First-principles data

We ran r²SCAN + a Boltzmann size-effect model on B19 PtMo (monocrystalline with (011) top facet, current flow along [100], zero surface specularity) (remark: not checked against measurements; its bulk resistivity comes from a calculation that missed its lab check) and found that its ρ_film (5 nm, 295 K) is 22.0 micro-ohm cm, its ρ_film (10 nm, 295 K) is 19.0 micro-ohm cm and its ρ_film (20 nm, 295 K) is 17.5 micro-ohm cm.
When SnAuCu [I4/mmm, #139] (monocrystalline with (101) top facet, current flow along [010], zero surface specularity) is calculated with r²SCAN + a Boltzmann size-effect model (remark: not checked against measurements; its bulk resistivity comes from a calculation that missed its lab check), the ρ_film (5 nm, 295 K) is 21.4 micro-ohm cm, the ρ_film (10 nm, 295 K) is 15.2 micro-ohm cm and the ρ_film (20 nm, 295 K) is 12.0 micro-ohm cm.
When L12 Au3Cu (J ⟂ [10-1] within the (111) surface plane, single crystal, Fuchs-Sondheimer-type diffuse surfaces with p = 0) is calculated with r²SCAN + a Boltzmann size-effect model (remark: not checked against measurements; its bulk resistivity comes from a calculation that missed its lab check), the ρ_film (5 nm, 295 K) is 13.9 micro-ohm cm, the ρ_film (10 nm, 295 K) is 9.67 micro-ohm cm and the ρ_film (20 nm, 295 K) is 7.40 micro-ohm cm.
We ran r²SCAN with spin–orbit coupling + a Boltzmann size-effect model on CaCu5-type Cu5La (Fuchs–Sondheimer p = 0, no grain-boundary scattering, averaged over orientations) (remark: not checked against measurements; its bulk resistivity comes from a calculation that missed its lab check; the phonons aren't converged) and found that its ρ_film (5 nm, 295 K) is 41.2 micro-ohm cm, its ρ_film (10 nm, 295 K) is 34.7 micro-ohm cm, its ρ_film (20 nm, 295 K) is 31.4 micro-ohm cm and its ρ_film (50 nm, 295 K) is 29.5 micro-ohm cm.
When Cu2LiSi [Fm-3m, #225] (Fuchs–Sondheimer p = 0, no grain-boundary scattering, averaged over orientations) is calculated with r²SCAN + a Boltzmann size-effect model (remark: not checked against measurements; its bulk resistivity comes from a calculation that missed its lab check), the ρ_film (5 nm, 295 K) is 13.6 micro-ohm cm, the ρ_film (10 nm, 295 K) is 9.70 micro-ohm cm, the ρ_film (20 nm, 295 K) is 7.53 micro-ohm cm and the ρ_film (50 nm, 295 K) is 6.15 micro-ohm cm.
We ran r²SCAN + a Boltzmann size-effect model on L11 PtCu [R-3m] ((11-20) top surface, current along [1-10-1], single crystal with fully diffuse surfaces) (remark: not checked against measurements; its bulk resistivity comes from a calculation that missed its lab check) and found that its ρ_film (5 nm, 295 K) is 18.5 micro-ohm cm, its ρ_film (10 nm, 295 K) is 12.3 micro-ohm cm and its ρ_film (20 nm, 295 K) is 8.64 micro-ohm cm.
We ran RPBE + a Boltzmann size-effect model on CdPt [P4/mmm, #123] (Fuchs–Sondheimer p = 0, no grain-boundary scattering, averaged over orientations) (remark: not checked against measurements; its bulk resistivity comes from a calculation that missed its lab check) and found that its ρ_film (5 nm, 295 K) is 15.2 micro-ohm cm, its ρ_film (10 nm, 295 K) is 10.4 micro-ohm cm, its ρ_film (20 nm, 295 K) is 7.70 micro-ohm cm and its ρ_film (50 nm, 295 K) is 5.89 micro-ohm cm.
We ran r²SCAN + a Boltzmann size-effect model on L10 CdPd (monocrystalline with (101) top facet, current flow along [010], zero surface specularity) (remark: not checked against measurements; its bulk resistivity comes from a calculation that missed its lab check) and found that its ρ_film (5 nm, 295 K) is 15.2 micro-ohm cm, its ρ_film (10 nm, 295 K) is 10.7 micro-ohm cm and its ρ_film (20 nm, 295 K) is 7.97 micro-ohm cm.
We ran PBEsol + a Boltzmann size-effect model on In2RuLi [Fm-3m, #225] (Fuchs–Sondheimer p = 0, no grain-boundary scattering, averaged over orientations) (remark: not checked against measurements; its bulk resistivity comes from a calculation that missed its lab check) and found that its ρ_film (5 nm, 295 K) is 19.4 micro-ohm cm, its ρ_film (10 nm, 295 K) is 14.9 micro-ohm cm, its ρ_film (20 nm, 295 K) is 12.4 micro-ohm cm and its ρ_film (50 nm, 295 K) is 11.0 micro-ohm cm.
We ran r²SCAN + a Boltzmann size-effect model on cubic Laves phase YAl2 (Fuchs–Sondheimer p = 0, no grain-boundary scattering, averaged over orientations) (remark: not checked against measurements; its bulk resistivity comes from a calculation that missed its lab check) and found that its ρ_film (5 nm, 295 K) is 46.6 micro-ohm cm, its ρ_film (10 nm, 295 K) is 37.4 micro-ohm cm, its ρ_film (20 nm, 295 K) is 32.6 micro-ohm cm and its ρ_film (50 nm, 295 K) is 29.8 micro-ohm cm.
When L21 AlScPd2 (monocrystalline with (110) top facet, current flow along [1-10], zero surface specularity) is calculated with r²SCAN + a Boltzmann size-effect model (remark: not checked against measurements; its bulk resistivity comes from a calculation that missed its lab check; the lattice has imaginary phonons at 295 K in one or more functionals), the ρ_film (5 nm, 295 K) is 38.1 micro-ohm cm, the ρ_film (10 nm, 295 K) is 29.0 micro-ohm cm and the ρ_film (20 nm, 295 K) is 24.7 micro-ohm cm.
When AlTa3C2 [P6_3/mmc, #194] (monocrystalline with (10-10) top facet, current flow along [-12-10], zero surface specularity) is calculated with r²SCAN + a Boltzmann size-effect model (remark: not checked against measurements; its bulk resistivity comes from a calculation that missed its lab check), the ρ_film (5 nm, 295 K) is 81.1 micro-ohm cm, the ρ_film (10 nm, 295 K) is 55.6 micro-ohm cm and the ρ_film (20 nm, 295 K) is 40.9 micro-ohm cm.
We ran r²SCAN + a Boltzmann size-effect model on L1₂-ordered AgPt3 (monocrystalline with (110) top facet, current flow along [001], zero surface specularity) (remark: not checked against measurements; its bulk resistivity comes from a calculation that missed its lab check) and found that its ρ_film (5 nm, 295 K) is 19.1 micro-ohm cm, its ρ_film (10 nm, 295 K) is 14.3 micro-ohm cm and its ρ_film (20 nm, 295 K) is 11.6 micro-ohm cm.
We ran r²SCAN + a Boltzmann size-effect model on Pd2LaSi2 [I4/mmm, #139] (monocrystalline with (110) top facet, current flow along [1-11], zero surface specularity) (remark: not checked against measurements; its bulk resistivity comes from a calculation that missed its lab check) and found that its ρ_film (5 nm, 295 K) is 22.6 micro-ohm cm, its ρ_film (10 nm, 295 K) is 18.5 micro-ohm cm and its ρ_film (20 nm, 295 K) is 16.4 micro-ohm cm.
When scandium monogermanide [Cmcm, #63] (monocrystalline with (111) top facet, current flow along [1-10], zero surface specularity) is calculated with r²SCAN + a Boltzmann size-effect model (remark: not checked against measurements; its bulk resistivity comes from a calculation that missed its lab check), the ρ_film (5 nm, 295 K) is 79.5 micro-ohm cm, the ρ_film (10 nm, 295 K) is 58.0 micro-ohm cm and the ρ_film (20 nm, 295 K) is 47.0 micro-ohm cm.
We ran r²SCAN + a Boltzmann size-effect model on InCu4Mg [F-43m, #216] (Fuchs–Sondheimer p = 0, no grain-boundary scattering, averaged over orientations) (remark: not checked against measurements; its bulk resistivity comes from a calculation that missed its lab check) and found that its ρ_film (5 nm, 295 K) is 17.4 micro-ohm cm, its ρ_film (10 nm, 295 K) is 13.2 micro-ohm cm, its ρ_film (20 nm, 295 K) is 10.9 micro-ohm cm and its ρ_film (50 nm, 295 K) is 9.61 micro-ohm cm.